{"compound": "C", "space_group": "Fd-3m, #227", "system": "substitutional palladium impurity", "method": "DFT-r2SCAN", "Q_Bader(Pd), q = +2 [e]": 0.55, "Q_Bader(Pd), q = +1 [e]": 0.50, "Q_Bader(Pd), q = -2 [e]": 0.28}
{"compound": "diamond cubic Si", "space_group": "Fd-3m, #227", "system": "substitutional palladium impurity", "method": "DFT-r2SCAN", "remark": "may be far off, from a poor partition", "Q_Bader(Pd), q = 0 [e]": -1.02, "Q_Bader(Pd), q = -1 [e]": -1.19}